First-principles data

We ran PBEsol on r2SCAN+rVV10 geometries on a freestanding HfO$_2$ membrane with (001) faces and 6 cation layers, derived from the polar oIII polymorph (Pca2_1) (polar axis c, 1×2 cell, with 1 × (OH⁻ added on the positive face and H⁺ added on the negative face) per 52 Å² cell) (remark: not checked against measurements; includes the effect of the field from its faces' net charge; rough, as the bare film leaves this phase) and found that its ΔE per surface charge pair added by H$_2$O uptake, vs. the bare slab (negative if favorable) is 0.261 eV.